Simulation summary

At the collision theory for hard spheres 5 Å across level, the gas-phase insertion RhCl3 + SiCl2 → Rh(SiCl3)Cl2 (remark: not checked against measurements; no saddle was found, and the real rate may be far lower; may be far slower at low pressure) shows an upper-bound log₁₀[k∞(100 °C)/(cm³ molec⁻¹ s⁻¹)] of -9.6, an upper-bound log₁₀[k∞(200 °C)/(cm³ molec⁻¹ s⁻¹)] of -9.5, an upper-bound log₁₀[k∞(300 °C)/(cm³ molec⁻¹ s⁻¹)] of -9.5 and an upper-bound log₁₀[k∞(400 °C)/(cm³ molec⁻¹ s⁻¹)] of -9.4. According to optB88-vdW//rev-vdW-DF2, CH3I on Rh(111) (remark: the same calculation in rev-vdW-DF2 missed its lab check) has an Ead (negative = bound) of -1.17 eV and a formation energy E_f with respect to gaseous CH4, HI and H2 of -0.53 eV. At the r2SCAN level, diffusion of the pair of substitutional S and a vacancy on Ni sites along the Σ5 (310)[001] symmetric tilt grain boundary in CsCl-type NiAl (remark: not checked against measurements; a lower path may exist) shows an Em along [001] of 1.49 eV, an Em along [1-30] of 4.07 eV, a minimum migration barrier over directions, relative to the bulk value of -1.39 eV and a migration barrier in the easiest direction minus the bulk's, plus the segregation energy of -3.78 eV. According to HISS, the point defect Sr_Hf in monoclinic hafnium oxide in P21/c (spin magnetic moments of 0 and 1 μB in charge states 0 and -1, respectively, metastable in charge state 0) (remark: one charge is never the lowest (negative U); such values missed their lab check) has an energy of the effective phonon mode at charge 0, 1D configuration coordinate for the 0/-1 transition of 45 meV, a reorganization energy in charge state -1, from the optimized geometry of charge state 0 of 4.72 eV, a Huang–Rhys S of the final charge state -1 after a vertical transition at the geometry of charge state 0 of 150 and an energy of the effective phonon mode at charge -1, 1D configuration coordinate for the 0/-1 transition of 30 meV.